Calculated properties

[ωB97X-D3(BJ)] NbH3F2 + H2 → NbH4F + HF (gas-phase protonolysis): length of the first reactant's niobium–fluorine bond undergoing reaction = 1.85 Å, Nb–F Mayer bond order in the first reactant (reacting bond) = 0.96, atomic charge of Nb in the first reactant from Hirshfeld population analysis = 0.81 e, H–H distance of the second reactant's reacting bond = 0.76 Å, order of the reacting hydrogen-hydrogen bond in the second reactant from Mayer analysis = 1.00